Simulation summary

AK13 gives Zn3HgSe2Te2 (R3m) an electron effective mass of 0.15 m_e.
r2SCAN+D3(BJ) predicts that C2H4N2O2 (P21/c) (at 3 GPa) has an electron effective mass of 1.10 m_e.
Measurements on Kr (solid, Fm-3m) find an electron mass of 0.5 m_e (from Wannier series of methyl iodide impurity, impurity absorption spectra). LDA gives Kr (P63/mmc) an electron effective mass of 0.40 m_e.
HISS predicts that PbBiF7 (P-1) has an electron effective mass of 0.88 m_e.
mTASK predicts that Al4GaP5 (I-4m2) (remark: doubtful) has an electron effective mass of 0.33 m_e.
mTASK gives ScSb3Se4Te2 (Cm) an electron effective mass of 0.33 m_e.
SCC-DFTB+LJ (tight binding) gives C18H12N4 (P-1) (1 GPa) (remark: doubtful) an electron effective mass of 4.01 m_e.
PBEsol predicts that Li2Ba2SbBi (P-6m2) has an electron effective mass of 0.32 m_e.
PBEsol gives M'-TaLuO4 (P2/c) (-1.5% biaxial strain parallel to (010)) an electron effective mass of 1.76 m_e.
r2SCAN gives SnCa3F2 (Cmcm) (2 GPa) (remark: doubtful) an electron effective mass of 0.71 m_e.
In experiments on CdS (P63mc), the electron mass is 0.2 m_e (at Γ). SG4 predicts that CdS (P3m1) has an electron effective mass of 0.12 m_e.
r2SCAN predicts that LuLiO2 (I41/amd) has an electron effective mass of 0.44 m_e.
PBEsol gives LiAgAl2Se4 (I-42m) an electron effective mass of 0.19 m_e.
TASK gives C20H10N2 (P-1) an electron effective mass of 3.44 m_e.
r2SCAN predicts that Cs2SiCl5Br (I4mm) has an electron effective mass of 0.64 m_e.
r2SCAN+D3(BJ) predicts that Pd4Te3SeCl8 (Cm) has an electron effective mass of 0.73 m_e.
vdW-DF-cx predicts that GaHg2RbTe4 (I222) has an electron effective mass of 0.21 m_e.
HSE06 predicts that Ga6PAs5 (C2) (+2% [100] uniaxial strain) has an electron effective mass of 0.07 m_e.
EV93 gives GeSb4S7 (P-3m1) (-0.75% biaxial strain in the (0001) plane) an electron effective mass of 0.27 m_e.
r2SCAN predicts that ZnCdCs4Ge2 (C2/m) has an electron effective mass of 0.52 m_e.
HISS gives C7F5N (Pc) (remark: doubtful) an electron effective mass of 8.20 m_e.
LDA gives LiTlTiF6 (P312) (remark: doubtful) an electron effective mass of 7.50 m_e.
MS2 predicts that MoWO6 (R3m) (-1% biaxial strain parallel to (0001)) has an electron effective mass of 0.81 m_e.
r2SCAN predicts that HfCa6S8 (Fm-3m) (-3% [111] uniaxial strain) has an electron effective mass of 0.56 m_e.